In2O3 (Ia-3) with Si on 6.25% of the In sites (1.9×10²¹ cm⁻³), periodic array of neutral dopants, site beside 6 O, at the undoped r2SCAN lattice, site symmetry -3, no spin-orbit coupling | LAK on r2SCAN geometries (remark: the same calculation in HSE06 missed its lab check; another form is close in energy, and other methods may prefer it) | calculated change in the band gap (undoped host with as many electrons in jellium): -0.014 eV | rise of the absorption edge (undoped host with as many electrons in jellium): 1.671 eV | optical effective mass (undoped host with as many electrons in jellium): 0.462 m_e | unscreened plasma energy (undoped host with as many electrons in jellium): 2.39 eV
Si-doped InP (F-43m, 6.25% of In sites substituted, 1.2×10²¹ cm⁻³), ordered doping with neutral centers, lattice parameters constrained to undoped r2SCAN+rVV10 values, excluding spin-orbit coupling | TASK on r2SCAN geometries (remark: the same calculation in HSE06 missed its lab check) | calculated change in the band gap (undoped host with as many electrons in jellium): -0.042 eV
Si3Ge (P-4m2) with Ga on 2.08% of the Ge sites (2.5×10²⁰ cm⁻³), ordered alloy, periodic array of neutral dopants, at the undoped r2SCAN lattice, no spin-orbit coupling | LAK on r2SCAN geometries (remark: the same calculation in HSE06 missed its lab check) | calculated change in the band gap (undoped host with as many holes in jellium): 0.005 eV | optical effective mass (undoped host with as many holes in jellium): 0.331 m_e | unscreened plasma energy (undoped host with as many holes in jellium): 1.02 eV
InGaZnO4:Sn (R3m) at a doping concentration of 4.9×10²⁰ cm⁻³ (4% of Ga replaced), gallium and zinc occupying different crystal layers, neutral dopant superlattice, r2SCAN cell parameters of the undoped host, SOC excluded | r²SCAN (remark: the same calculation in HSE06 missed its lab check) | calculated change in the band gap (undoped host with as many electrons in jellium): -0.001 eV | rise of the absorption edge (undoped host with as many electrons in jellium): 0.795 eV | optical effective mass (undoped host with as many electrons in jellium): 0.354 m_e | unscreened plasma energy (undoped host with as many electrons in jellium): 1.38 eV
In2O3:Ge (Ia-3, [Ge] = 9.5×10²⁰ cm⁻³, 3.12% of In sites), periodic neutral impurity centers of point group -3, first coordination shell of 6 O, pristine r2SCAN lattice vectors, non-SOC calculation | HSE06 on r2SCAN geometries (remark: this method missed its lab check; another form is close in energy, and other methods may prefer it) | calculated change in the band gap (undoped host with as many electrons in jellium): -0.108 eV | rise of the absorption edge (undoped host with as many electrons in jellium): 1.134 eV | optical effective mass (undoped host with as many electrons in jellium): 0.368 m_e | unscreened plasma energy (undoped host with as many electrons in jellium): 1.89 eV
Cl-doped SnO2 (P42/mnm, 1.04% of O sites substituted, 5.7×10²⁰ cm⁻³), neutral dopant superlattice, r2SCAN cell parameters of the undoped host, mm2 (C2v) symmetry at the dopant, SOC excluded | LAK on r2SCAN geometries (remark: the same calculation in HSE06 missed its lab check; another form is close in energy, and other methods may prefer it) | calculated change in the band gap (undoped host with as many electrons in jellium): -0.001 eV | rise of the absorption edge (undoped host with as many electrons in jellium): 0.991 eV | optical effective mass (undoped host with as many electrons in jellium): 0.350 m_e | unscreened plasma energy (undoped host with as many electrons in jellium): 1.50 eV
ZnO (P63mc) with Br on 2.78% of the O sites (1.2×10²¹ cm⁻³), periodic array of neutral dopants, at the undoped r2SCAN lattice, no spin-orbit coupling | TASK on r2SCAN geometries (remark: the same calculation in HSE06 missed its lab check) | calculated change in the band gap (undoped host with as many electrons in jellium): -0.068 eV | rise of the absorption edge (undoped host with as many electrons in jellium): 1.225 eV | optical effective mass (undoped host with as many electrons in jellium): 0.458 m_e | unscreened plasma energy (undoped host with as many electrons in jellium): 1.88 eV
As-substituted 4H-SiC (P63mc, dopant concentration 7.6×10²⁰ cm⁻³, 1.56% of Si positions), neutral dopant in a periodic supercell, quasi-cubic site with 4 C neighbors, undoped r2SCAN lattice parameters, 3m site symmetry, without SOC | LAK on r2SCAN geometries (remark: the same calculation in HSE06 missed its lab check; another form is close in energy, and other methods may prefer it) | calculated change in the band gap (undoped host with as many electrons in jellium): -0.019 eV | optical effective mass (undoped host with as many electrons in jellium): 0.432 m_e | unscreened plasma energy (undoped host with as many electrons in jellium): 1.55 eV